ReMo2WS8 (Imm2), (010) in-plane biaxial strain of +1.6% by PBE+D3(BJ) -> longest distance from Mo to its first shell of neighbours 2.410 Å, strain normal to the (010) plane -0.667 %
Co6NbTa (Fm-3m) by PBEsol -> formation energy -0.2 eV per atom